First-principles data

We ran r²SCAN+rVV10//rev-vdW-DF2 on the elementary step cyclo[CCH(O)CH2CH2CHCHCH2CH2]* → cyclo[CCH(O)CH2CH2CCHCH2CH2]* + H* on the Ir(100) surface (remark: the same calculation in rev-vdW-DF2 missed its lab check) and found that its activation barrier from the adsorbed reactant is 0.08 eV.

When the H-transfer step from adsorbed CH3CHC to the Rh(100) surface, CH3CHC* → CH2CHC* + H* is calculated with r²SCAN+rVV10//rev-vdW-DF2 (remark: the same calculation in rev-vdW-DF2 missed its lab check), the activation barrier from the adsorbed reactant is 0.47 eV.